DFT results

dissociative attachment of a free electron to TeCl₄ (gas phase, products TeCl₃⁻ and Cl)
functional: r2SCAN-D4//ωB97X-D3(BJ)
remark: not checked against measurements
thermochemical reaction threshold ΔE(0 K): -1.08 eV

surface reaction C5* (ring) → CCCCC* on Ru(0001), ring-C5: a ring of bare carbon atoms
functional: RPBE//rev-vdW-DF2
remark: not checked against measurements
reaction energy with each species adsorbed separately: -1.51 eV

cobalt–arsenic neutral-atom pair in isolation, lowest-lying electronic state obtained
functional: scalar-relativistic r2SCAN
ε_HOMO(R = 0.25 Å): -5.46 eV
ε_HOMO(R = 0.3 Å): -5.30 eV
ε_HOMO(R = 0.35 Å): -3.44 eV
ε_HOMO(R = 0.4 Å): -2.49 eV
ε_HOMO(R = 0.45 Å): -2.48 eV
ε_HOMO(R = 0.5 Å): -2.87 eV

interstitial O₂ in a-InGaZnO with In:Ga:Zn = 5:1:6, at a site beside a void where it rests at charge 0 as a triplet O2 molecule, with O bonded to Zn at 2.41 Å, and O bonded to Zn at 2.44 Å, Zn at 2.47 Å, Fermi level at the conduction band minimum, against O2 gas
functional: DD-PBE0
remark: a learned potential made the glass; not checked against measurements, and a related check on crystals missed; without dispersion; one site in one model
defect formation energy E^f[X^q] for q = 0: 1.37 eV
defect formation energy E^f[X^q] for q = -1: 0.39 eV
defect formation energy E^f[X^q] for q = -2: 0.00 eV

monoclinic HfO₂ (1̄11) surface after fluorination (18.3 × 10¹⁴ F atoms/cm²), N atom (bonded to 2 C and Si, and to Hf of the surface) of intact adsorbed SiMe3(NMe2), areal coverage of 0.76 per square nanometer
functional: PBEsol ΔSCF on r2SCAN+rVV10 geometries
remark: its lab check passed, but had no case like this; the surface is metastable, as it has a lower form; a bond of the surface opens
nitrogen 1s ionisation energy referred to the adsorbate-free surface's vacuum level after calibration against a single measured line: 406.67 eV

acetic acid adsorbed on Si(110), with one H on each top Si atom, coverage 0.80 per nm², reacted: C2H5O2 (with H from the surface, on Si)
functional: RPBE-D3//r2SCAN+rVV10
remark: not checked against measurements; other products may be lower
energy change on reactive adsorption of the gas-phase molecule (negative if exothermic): -0.74 eV

Pca2_1 Hf₀.₅Zr₀.₅O₂:(Al,Ge) with 6.25% Al and 3.12% Ge on the cation sublattice and 1.56% charge-compensating V_O on the O sublattice, σ = 0, single SQS configuration, Zr₁₅Hf₁₄Al₂GeO₆₃
functional: r2SCAN+rVV10
density: 7.835 g/cm^3
effective frequency of the polar lattice vibrations: 274 cm⁻¹

bare NiAl(110), surface Al atom (bonded to 6 Ni and 2 Al, and to 2 F of the adsorbate; 0.5 Å above the adsorbate-free surface's top heavy atom) beside reacted WF6 (split into F5W (on Al and Ni) and F (on Al)), coverage 1.08 per nm²
functional: PBEsol ΔSCF on r2SCAN+rVV10 geometries
remark: its lab check passed, but had no case like this; its calibration, in a metal, may not carry over; other products may be lower
Al 2p3/2 binding energy (referenced to the Fermi level, calibrated to one measured line): 73.60 eV

*AlF₃ → *AlF₂ + *F over Ir(111)
functional: r2SCAN+rVV10//rev-vdW-DF2
remark: this method puts whole depositions too far uphill
reaction energy with each species adsorbed separately: 1.14 eV

theta-Al2O3 (space group C2/m), vacancy of Al next to a vacancy of O, charge +2, spin 3/2, on the Al site with 4 O at a mean 1.77 Å and the O site with 3 Al at a mean 1.83 Å, about Cs symmetry, nucleus: Al with 4 O at 1.76 to 1.79 Å, 5.98 Å from the atom with the most spin, mean of 2 alike
functional: r2SCAN on HSE06 geometries
remark: the ground state is unsure
aluminum-27 nuclear quadrupole coupling eQV_zz/h: -6.76 MHz
site spin magnetisation (Voronoi-cell integration): -0.003 electrons

gas-phase dissociative ionization e⁻ + V(NEtMe)2 → V(NEtMe) + NEtMe⁺ (rearranged) + 2 e⁻
functional: ωB97M-V//ωB97X-D3(BJ)
remark: not checked against measurements
thermochemical reaction threshold ΔE(0 K): 8.48 eV

*CH₂CH(CH)O → *CH₂CH(C)O + *H over Mo(321)
functional: harmonic transition-state theory on rev-vdW-DF2
remark: this method missed its lab check on barriers
log10 k_fwd (s⁻¹) at 200 °C: 11.2
log10 k_fwd (s⁻¹) at 300 °C: 11.6
log10 k_fwd (s⁻¹) at 400 °C: 11.9
lg(k_rev/s⁻¹) at 300 °C, site-normalised, unit coverages: 4.3

dissociative electron ionisation of isolated CH₂OH (products: CH₂, OH⁺, 2 e⁻), parent molecule: hydroxymethyl radical
functional: PBE0-D3(BJ)//ωB97X-D3(BJ)
remark: not checked against measurements
thermochemical reaction threshold ΔE(0 K): 17.48 eV

H_i near the pseudomorphic Si₀.₇₅Ge₀.₂₅/Si(001) interface, 8.3-Å depth in Si₀.₇₅Ge₀.₂₅ relative to interface 1, 2 Si first neighbours at q = +1 versus 1 at q = -1
functional: TASK
remark: one site in one model; the same calculation in HSE06 missed its lab check
thermodynamic charge transition level ε(+1/-1) referenced to the Si₀.₇₅Ge₀.₂₅ valence band maximum: 0.34 eV

Ti (space group P63/mmc), I2 stacking fault on (0001), under 3% tensile strain along the plane's normal, counting the work against that constant stress
functional: LDA on r2SCAN geometries
remark: not checked against measurements
fault energy per unit area: 308 mJ/m²

Mo_W substitutional impurity in unsupported Janus monolayer WSSe with 2H structure
functional: rev-vdW-DF2
remark: not checked against measurements
neutral formation energy from bcc Mo and bcc W: -0.30 eV

initially bare bixbyite In2O3(111), after replacing 6.8 O per nm² by S, in-plane supercell area: 1.78 nm2
functional: r2SCAN+rVV10
modification-induced vacuum level shift, measured against the potential deep inside the slab: 1.10 eV

wurtzite Al0.67Sc0.33N with Hf on 12.5% of the cation sites and compensating vacancies on 4.17% of the cation sites, stress-free, one quasi-random Al24Sc16Hf6N48 cell, single domain
functional: r2SCAN+rVV10
remark: this method missed its lab check
d31 piezoelectric coefficient: -15.4 pm/V
d15 piezoelectric coefficient: -1.0 pm/V

neon–platinum neutral-atom pair in isolation, lowest electronic state found, relative to the separated-atom limit
functional: scalar-relativistic r2SCAN
remark: not checked against measurements; lacks spin-orbit coupling, which matters here
potential energy of interaction with the atoms 1.5 Å apart: 7.315 eV
potential energy of interaction with the atoms 1.6 Å apart: 4.532 eV
potential energy of interaction with the atoms 1.8 Å apart: 1.971 eV
potential energy of interaction with the atoms 2 Å apart: 1.011 eV
potential energy of interaction with the atoms 2.2 Å apart: 0.419 eV
potential energy of interaction with the atoms 2.4 Å apart: 0.171 eV

an isolated pair of neutral Cr and Kr atoms, lowest electronic state found, spin-unrestricted
functional: scalar-relativistic r2SCAN
N_α − N_β at R = 0.7 Å: 2
N_α − N_β at R = 0.8 Å: 0.00
N_α − N_β at R = 0.9 Å: 2
N_α − N_β at R = 1 Å: 2
N_α − N_β at R = 1.1 Å: 4
N_α − N_β at R = 1.2 Å: 4

a-SiBCN (8 at.% H, Si₂₈B₂₄N₅₄C₈H₁₀ supercell), reaction Si-N + H2O → Si-OH + H-N of one molecule with one Si-N bond, at one representative 1.72 Å Si–N bond, attacked Si coordinated by 3 N and 1 C, leaving N by 1 B and 2 Si at 108° and 117° to that bond
functional: r2SCAN+rVV10
remark: the glass is a bond-switching model; this glass's gap and easiest reactions may be those of defects
calculated electronic gap of the cell at k = 0 before the gas molecule enters: 2.25 eV
calculated E_g (supercell, Γ, pre-reaction complex): 2.29 eV

a-Si₃N₄ slab terminated by NH₂ (4.3 nm⁻²) and NH (4.3 nm⁻²), reaction N-H* + Ru(EtCp)2 → N-Ru(EtCp)* + EtCpH (Ru(EtCp)2 = bis(ethylcyclopentadienyl)ruthenium), 1.16 nm² periodic slab model
functional: r2SCAN+rVV10
remark: one patch of a glass that a learned potential made; the slab has a lower form
H–C separation at the saddle point for the bond that forms: 1.29 Å
Ru–N separation at the saddle point for the bond that forms: 2.11 Å
N–H separation at the saddle point for the bond that breaks: 1.43 Å
smallest of the 5 scissile ruthenium–carbon bond distances at the transition state: 2.17 Å
longest ruthenium–carbon distance in the transition state among the 5 such bonds broken in the reaction: 3.17 Å
lower bound on the imaginary frequency of the transition state: 1000 cm⁻¹

amorphous In-Ga-O with In:Ga = 1:5, O atom (bonded to 3 Ga; 3.64 Å from the defect) at interstitial H (charge +1; as a hydroxyl; nearest metals Ga at 2.3 Å, Ga at 2.4 Å, Ga at 2.5 Å, In at 3.1 Å and In at 3.2 Å)
functional: r²SCAN
remark: not checked against measurements; a learned potential made the glass; without the cell's charged background, about 0.2 eV higher per unit of positive charge; with the core hole its sign may differ
initial-state contribution to the O 1s binding energy shift from the average over O atoms in the defect-free film: 0.11 eV
O 1s binding energy shift in the initial-state approximation, relative to the same atom without the defect: 0.22 eV

amorphous In-Ga-Zn oxide (In:Ga:Zn = 2:2:1), Ga atom (bonded to 5 O; 2.91 Å from the defect) at interstitial H (charge -1; as a hydroxyl; nearest metals Ga at 2.4 Å, Zn at 2.6 Å, Zn at 2.6 Å, In at 2.8 Å and Ga at 2.9 Å)
functional: HSE06 on r2SCAN geometries
remark: such values missed their lab check; a learned potential made the glass; it may ionize in a larger cell; metals trap two of the electrons, and in HSE06 such forms are almost never as stable as charge +1
C_Q (e²qQ/h) of ⁷¹Ga: -10.2 MHz